rev-vdW-DF2 gives the dissociation of adsorbed CH2C(C)CH into adsorbed CH2C(C)C and H on Ru(10-15) (remark: not checked against measurements) a reaction energy (each species adsorbed separately) of -0.11 eV.